Computed values

Formula, Symmetry, Theory, Result
orthorhombic LuCdAl, "Imma, #74", r2SCAN, bulk modulus 80 GPa
NbCo3Rh4, P4/mmm, r2SCAN, calculated band gap 0.00 eV
Na2TlFe3O6, P1, HSE06, calculated least direct gap 3.95 eV
In2SiF6, Fm-3m, r2SCAN+rVV10, bulk modulus 27 GPa